DFT results

crystal & space group & method & remark & bulk modulus B [GPa] \\
\hline
Sc₅Pt₄Sn & P4/mmm & DFT (PBEsol) & - & 121 \\
inverse perovskite Ba3PbO & Pm-3m & DFT (r2SCAN) & - & 39 \\
Au₁₂Ge & Im-3 & PET-OMat-S (machine-learned potential) & - & 122 \\
Hf₅ScRu₄Ni₂ & I4/mmm & DFT (PBEsol) & - & 184 \\
Cd₃Zn₂SSe₄ & R3m & MACE-MPA-0+D3(BJ) (machine-learned potential) & - & 54 \\
FePd₄ & I4/m & DFT (PBEsol) & - & 199 \\
Zr₁₀Cu₄InGa & Cmmm & PET-MAD-S 1.6 (machine-learned potential) & doubtful: it relaxed to a cell whose proportions differ from the given one's by over 8% & 104 \\
CaScSe₂ & R-3m & DFT (PBEsol) & - & 69 \\
CsSrCl₃ & P4/mbm & hybrid DFT (HSE06) & - & 21 \\
Sc₃Hf₂NbN₆ & C2/m & SevenNet-l3i5 (machine-learned potential) & - & 241 \\
Sc₄TaN₅ & Immm & MACE-MPA-0 (machine-learned potential) & - & 234 \\
La2Pt3PdSn2 & P3m1 & DFT (PBEsol) & - & 114 \\
KNaCd2Sb2 & P-3m1 & PET-OMAD-S (machine-learned potential) & - & 23 \\
VCr3Al5 & Imm2 & DFT (r2SCAN) & doubtful & 97 \\
YCu₂Si₂ & Fmmm & DFT (PBEsol) & - & 129 \\
Cr₂AuSe₄ & Fd-3m & MACE-MPA-0 (machine-learned potential) & - & 60 \\
InPS2Se2 & C2 & DFT (PBEsol) & - & 20 \\
Ir2PdSi2 & P4/mbm & SevenNet-0 (machine-learned potential) & - & 246 \\
ZnSiAsP & I212121 & DFT (r2SCAN) & - & 86 \\
NbAu₂ & Cmmm & DFT (PBEsol) & - & 208 \\
VTaC₂ & C2/m & DFT (PBEsol) & - & 324 \\
NbW3Mo8 & Cmmm & DFT (PBEsol) & - & 282 \\
Ba₄Mg₅La & P4/mmm & DFT (PBEsol) & - & 20 \\
BaSrSi & Pnma & DFT (PBEsol) & - & 30 \\
Y₅Ru₂O₁₂ & C2/m & SevenNet-l3i5 (machine-learned potential) & - & 159 \\
Sc₃S₂ & R-3m & MACE-MPA-0 (machine-learned potential) & - & 83 \\
TiCoGe₂ & P4/nmm & PET-OMat-S (machine-learned potential) & - & 121 \\
YSO & Cmce & DFT (PBEsol) & - & 111 \\
Co₄FeNi₃ & P-6m2 & MEAM (force field) & - & 216 \\
MgAlNO & Pca2₁ & DFT (PBEsol) & - & 153 \\
YNbO4 & I41/amd & PET-MAD-S 1.6 (machine-learned potential) & - & 132 \\
Mg2Pt2ZnIn & P-4m2 & DFT (PBEsol) & - & 91 \\